Task: estimate the transition-state theory on rev-vdW-DF2//r²SCAN+rVV10 result for tricarbonyl(trimethylenemethane)ruthenium adsorbed on amorphous MoO3 with 4.1 OH/nm² (model of the native oxide on Mo) (in-plane cell area 1.46 nm², pressure of the gas 10 Pa) (remark: not checked against measurements; one patch of a glass that a learned potential made).
Answer: log₁₀ of the equilibrium fractional surface coverage of the undissociated molecule at 250 °C, reactions excluded -7.9

Task: estimate the harmonic transition-state theory on optB88-vdW//rev-vdW-DF2 result for the reaction Al(CH3)3* + TaF5* → Al(CH3)3F* + TaF4* on Al-terminated Al3Ta(110) (remark: the same calculation in rev-vdW-DF2 missed its lab check on barriers; further bonds break past the saddle).
Answer: log10 of the forward rate constant in site⁻¹ s⁻¹ at 200 °C and unit coverages -4.3, log10 of the forward rate constant in site⁻¹ s⁻¹ at 300 °C and unit coverages -1.1, log10 of the forward rate constant in site⁻¹ s⁻¹ at 400 °C and unit coverages 1.2 and log₁₀(k_−1/s⁻¹), reverse step, per site with θ = 1 for each reacting adsorbate, T = 300 °C -5.7

Q: What does transition-state theory on rev-vdW-DF2//r²SCAN+rVV10 give for MoO2Br2 adsorbed on a full inhibitor layer of (dimethylamino)trimethylsilane (bound by SiMe3(NMe2) → SiC5H14N* + ½ H2; 2.0 per nm²), less one molecule per cell, on Mo (110), bare (in-plane cell area 1.54 nm², pressure of the gas 10 Pa) (remark: not checked against measurements; with estimated vibrations)?
A: The log₁₀ of the equilibrium fractional surface coverage of the undissociated molecule at 400 °C, reactions excluded is 0.0.

Task: estimate the r²SCAN+rVV10 result for a free-standing (111) film of 8 cation layers cut from monoclinic (P21/c) ZrO2 (in-plane lattice relaxed, with areas as cut, bare) (remark: not checked against measurements; the k-mesh can miss a band edge).
Answer: mean IE of the two faces 7.16 eV, E_vac − E_CBM averaged over both faces 3.04 eV and computed band gap (counting any surface states) 4.1 eV

Q: What does DFT-HSE06 give for W on Ga's site in wurtzite GaN [P63mc] (in its lowest form at each charge) (remark: not checked against measurements)?
A: The E(+2/+1) - E_VBM is 1.90 eV, the pressure coefficient of the (+2/+1) transition level relative to the valence band maximum is -5 meV/GPa and the pressure coefficient of the energy separation from the (+2/+1) level up to the CBM is 43 meV/GPa.

Task: estimate the PBE0-D3(BJ) result for the gas-phase reaction CH3NC(CH3)NCO → CH3NC(CH3)N + CO (remark: not checked against measurements; a species has a lower, rearranged form).
Answer: enthalpy change for the reaction at 298 K 333.2 kJ mol⁻¹ and reaction entropy at 298 K and 1 bar 173 J/(mol K)

Task: estimate the BEEF-vdW on rescaled rev-vdW-DF2 geometries result for a single Si-for-Al substitution 2.1 Å under the mixed Al–Ru termination of RuAl(110) (remark: the same calculation in rev-vdW-DF2 missed its lab check on pure metals).
Answer: formation energy of substitutional Si on the Al site (referenced to the elemental solids) -0.31 eV and energy of the impurity at this site relative to the same kind of site 4.2 Å deep (negative means more stable here) 0.02 eV

Task: estimate the HISS result for interstitial H in amorphous In-Zn-O with an In/Zn atomic ratio of 1/2 (sample average, E_F set to the CBM, μ = ½E(H2)) (remark: a learned potential made the glass; not checked against measurements).
Answer: lowest defect formation energy over all sites, charge state +1 -1.01 eV and most-stable-site formation energy (charge -1, only hydridic H counted at -1) 0.46 eV

Q: What does RPBE//rev-vdW-DF2 give for the reaction RhCl3* + H* → RhCl2* + HCl* on Si-terminated MnP-type RhSi(011) (axes b < a < c) (remark: the saddle is only one stage's, and another may be higher; DFT didn't follow the whole path)?
A: The E_a relative to separately adsorbed reactants is 0.88 eV.

Q: What does DFT-HSE06 give for Y on Li's site in ferroelectric LiNbO3 [R3c]?
A: The ZPL energy for hole capture by the +1 charge state is 4.54 eV, the E_rel (h⁺ capture at q = +1) is 0.51 eV, the avg. phonon energy (h⁺ capture at q = +1) is 56 meV, the lower-bound Huang-Rhys factor for capture of a hole by the defect with charge +1 is 9.1, the classical activation barrier to radiationless hole capture at a centre of charge +1 is 7.97 eV and the PL peak position for radiative hole capture by the +1 charge state is 4.03 eV.

Q: What does binary-encounter-Bethe (BEB) theory on Hartree-Fock orbitals with an ωB97M-V threshold give for gaseous Mo(dmae)2 (name: bis(2-dimethylaminoethoxo)molybdenum) (remark: not checked against measurements; Hartree-Fock's electronic state may differ from DFT's; a ground state's spin is unsure)?
A: The total electron impact ionisation cross-section at 50 eV is 31.2 Å², the total electron impact ionisation cross-section at 70 eV is 33.6 Å², the total electron impact ionisation cross-section at 100 eV is 33.3 Å², the total electron impact ionisation cross-section at 200 eV is 27.0 Å², the total electron impact ionisation cross-section at 500 eV is 16.1 Å² and the total electron impact ionisation cross-section at 1000 eV is 9.82 Å².

Q: What does harmonic transition-state theory on optB88-vdW//rev-vdW-DF2 give for dissociation of adsorbed CH2C(CH)NCH into CHC(CH)NCH* and H* on Si-terminated CoSi2(111) (remark: the same calculation in rev-vdW-DF2 missed its lab check on barriers)?
A: The log10 k_fwd (s⁻¹) at 200 °C is 4.2, the log10 k_fwd (s⁻¹) at 300 °C is 5.8, the log10 k_fwd (s⁻¹) at 400 °C is 6.9 and the log₁₀(k_−1/s⁻¹), reverse step, per site with θ = 1 for each reacting adsorbate, T = 300 °C is 8.4.

Task: estimate the PBE0-D3(BJ)//ωB97X-D3(BJ) result for the gas-phase dissociative electron attachment e⁻ + AlH2(OiPr) → AlH2⁻ + OiPr (remark: not checked against measurements).
Answer: 0 K thermochemical threshold energy 3.73 eV

Task: estimate the DFT-r2SCAN result for cation–anion co-doped tetragonal HfO2 (P42/nmc) with Y on 6.25% of cation sites and F on 3.12% of anion sites (zero external stress, random alloy modelled by one Hf30Y2O62F2 SQS) (remark: not checked against measurements; the tetragonal cell is distorted, and is tetragonal only on average).
Answer: pseudocubic lattice parameter, shortest axis 5.099 angstrom, intermediate axis length of the pseudocubic unit cell 5.099 angstrom and longest pseudocubic lattice parameter 5.208 angstrom

Q: What does transition-state theory on HSE06-D3(BJ)//r²SCAN+rVV10 give for MoCl5 adsorbed on a full inhibitor layer of bis(dimethylamino)dimethylsilane (bound by SiMe2(NMe2)2 + H* → SiC4H12N* + C2H7N; 1.4 per nm²), less one molecule per cell, on OH-covered Cu2O(100) (5.6 bridging OH per nm²), a model for native Cu oxide (1.43 nm² surface unit cell) (remark: not checked against measurements; its electronic state is in doubt; with estimated vibrations)?
A: The Arrhenius activation energy E_a,des for desorption of the intact molecule, T = 400 °C is 2.86 eV, the log10[k_des,mol (s⁻¹)] at 250 °C is -10.7, the log10[k_des,mol (s⁻¹)] at 400 °C is -4.5 and the log10[k_des,mol (s⁻¹)] at 550 °C is -0.6.

Task: estimate the CCSD(T)//PBE0-D3(BJ) result for the gas-phase reaction Ca(MeCp)2 → Ca(MeCp) + MeCp (remark: not checked against measurements).
Answer: bond dissociation enthalpy at 298 K 382.5 kJ mol⁻¹